At the rev-vdW-DF2 level, Pb incorporated on the Sb sublattice (PbSb) (site 2 of 2) in PtBiSb (No. 146) (sublattice concentration 1/8) (remark: doubtful: it includes the strain energy of another functional's geometry) shows a substitution energy of 0.63 eV.

At the MS2 level, S incorporated on the Cl sublattice (SCl) in HCdOCl (No. 186) (sublattice concentration 1/8) (remark: doubtful: it includes the strain energy of another functional's geometry) shows a substitution energy of 2.77 eV.